Computed values

With r2SCAN+U, we obtain for CoOF (Pmn21) a shear modulus μ of 70 GPa and an elastic modulus (E) of 183 GPa.
Calculations on the (01-15) surface plane of Ba2MgB6O12 (R-3) with DD-RSH-CAM, with the vacuum from r2SCAN yield a DD-RSH-CAM ionization potential of the most stable surface of 9.24 eV.